An O atom (neighbours Ga at 1.89 Å (which has 4 O), Ga at 1.91 Å (4 O), Ga at 1.91 Å (4 O)) in a-Ga-Zn-O (cation ratio Ga:Zn = 5:1) (quenched, defect-free, sample ID 4, 1 eV broadening applied, energy calibrant: measured ZnO peak) was studied in r2SCAN with a full core hole (remark: not checked against measurements; a learned potential made the glass), where its oxygen K-edge photoabsorption cross section at peak 1 of 3 equals 1.71 Mb, its peak absorption cross section at the oxygen K edge (2nd peak out of 3) equals 1.11 Mb and its O K-edge NEXAFS cross section at the 3rd of 3 maxima equals 0.39 Mb.
the surface reaction CH3O* → CH3* + O* over η2-CuAl(001) (Al/Cu termination, b < c < a setting) was studied in optB88-vdW//rev-vdW-DF2 (remark: not checked against measurements), where its energy change of the surface reaction, each species adsorbed on its own equals -1.02 eV.
a perovskite SrZrO3 supercell of 8 formula units with 1 Zr replaced by In and another 1 by Nb (lowest in energy of the arrangements tried, relaxed to σ_ij = 0, P-1 space group) was studied in r2SCAN+rVV10 (remark: not checked against measurements), where its average In–ligand bond length equals 2.148 Å, its shortest In bond length equals 2.118 Å, its effective coordination number (ECN) of indium equals 5.9, its maximum indium offset with respect to its site in the ideal structure equals 0.00 Å and its maximum oxygen offset with respect to its site in the ideal structure equals 0.46 Å.
The band of the symmetric Hf-O stretch of O bonded to two Hf and Mo (mixed with the antisymmetric Mo-F stretch of F bonded to Hf and Mo; Hf-O stretch of OH bonded to two Hf; one mode per cell) at the reacting site before the step O-MoF5* + H2O → O-MoF4(OH)* + HF (earlier: MoF6 binds at O-H and loses F as HF) on hydroxylated monoclinic HfO2(-111), with 2.3 terminal OH and 2.3 bridging OH per nm² (1.3 nm² cell) was studied in GGA-PBEsol (remark: not checked against measurements; other bonds also changed, which the equation doesn't show; less sure, as it couples to atoms that were held), where its IR intensity per cell with the field normal to the surface equals 0.1 km/mol.
The band of the bend of NH bonded to two Si (the higher in wavenumber of 2 such; 2 modes per cell) at the reacting site after the step N-H* + N-Hf(NH2)3* → (N)2Hf(NH2)2* + NH3 (earlier: HfCl4 binds at N-H and loses Cl as HCl, then NH3 replaces the grafted group's Cl with NH2, releasing HCl (three times)) on β-Si3N4(0001) with NH2 and NH coverages of 6.0 and 6.0 nm⁻² (slab model with a cell area of 1.5 nm²) was studied in r2SCAN+rVV10 (remark: not checked against measurements; the product may have lower forms), where its IR intensity per cell with the field normal to the surface equals 13 km/mol.
Within HSE, the Zn_Al–Y_Al pair in corundum (Al2O3) (charge +1, spin 1, about C1 symmetry, nucleus: O with 3 Al at 1.89 to 1.96 Å, 2.79 Å from the atom with the most spin) is found to have a ¹⁷O HFC principal value A_ii (lowest in magnitude) of 26.3 MHz, a principal component of A(¹⁷O) with the second-largest magnitude of 28.1 MHz, an oxygen-17 hyperfine interaction tensor eigenvalue farthest from zero of -135 MHz and a core contribution to the ¹⁷O Fermi contact term of 46.1 MHz.
a single copper adatom on Al(111) whose surface layer is a quarter Ag was studied in r2SCAN+rVV10 (remark: this method missed its lab check on metal adatoms; the added element's arrangement is assumed), where its adatom adsorption energy E_ads (gas-phase atom as zero, negative if bound) equals -3.008 eV.
Within LAK ΔSCF on r2SCAN geometries, a Ga atom (with a share of the trapped electrons; neighbours O at 1.91, 1.96 and 2.01 Å; nearest metal In at 2.78 Å; 1.56 Å from the defect) at an O vacancy with one H 2.2 Å away (charge -1; as H on metal; the missing O was bonded to 3 In and 1 Ga; the metals nearest to the vacant site are Ga at 1.6 Å, In at 2.2 Å, In at 2.5 Å, In at 2.5 Å and Ga at 3.4 Å) in a-In–Ga–Zn–O with cation ratio In:Ga:Zn = 2:1:2 (remark: not checked against measurements; a learned potential made the glass; it may ionize in a larger cell; metals trap two of the electrons, and in HSE06 such forms are almost never as stable as charge +1; without the cell's charged background, about 0.2 eV higher per unit of positive charge) is found to have a ΔBE(Ga 2p) relative to the Ga mean in the defect-free film of -0.44 eV.